Simulation summary

r2SCAN ΔSCF on r2SCAN+rVV10 geometries gives a surface O atom (bonded to H and Si, and to Al of the adsorbate; 0.4 Å below the adsorbate-free surface's top heavy atom) beside intact adsorbed AlMe2(OiPr) on dehydrated a-SiO2 (strained, exposed Si sites, 1.4 free OH nm⁻²) (θ = 0.69 nm⁻²) (remark: its lab check passed, but had no case like this; one small patch, and a learned potential made the glass; the surface is metastable, as it has a lower form; at best metastable, as a reacted form is lower) a core-level O 1s binding energy (from the vacuum level of the adsorbate-free surface, calibrated to one measured line) of 540.34 eV, a core-level O 1s binding-energy shift (relative to the substrate's own line) of 2.17 eV, an initial-state part of the O 1s shift (relative to the substrate's own line) of 1.76 eV and a final-state (screening) part of the O 1s shift (relative to the substrate's own line) of 0.41 eV.